We ran r2SCAN with HSE06 band edges on Hf on Zr's site in HfZr3O8 (I-42m) (site 4d at 0 0.5 0.25, in the growth that favours it most) and found that its formation energy with Fermi level in mid gap is 0.06 eV.
When holes in rhombohedral Sb2Se3 (R-3m) is calculated with HSE06 with spin–orbit coupling, the Seebeck coefficient at 600 K (doping 1e+21 per cm³) is 75 μV/K.